Simulation summary

- fluorinated rutile SnO2(110) surface with F coverage of 9.3 nm⁻², top Sn atom (originally bonded to 5 O and 1 F) carrying 1 CF3COO (the surface has 1 F fewer), 1.29 nm² cell: r²SCAN+rVV10 (remark: sensitive to the slab's thickness) Bader charge of the Sn atom 2.61 e, Σq_Bader over the ligands -0.64 e, outward displacement Δz of the tin atom 0.00 Å, minimum bond length of the Sn atom to the surface 2.08 Å, number of bonds still linking the Sn atom to the surface 5
- Ga3AlP4 in P-43m, No. 215, substitutional tin on the phosphorus site, an ordered alloy: DFT-r2SCAN net atomic charge of Sn from Bader analysis, defect charge state +1 -0.24 e, net atomic charge of Sn from Bader analysis, defect charge state 0 -0.36 e, net atomic charge of Sn from Bader analysis, defect charge state -1 -0.65 e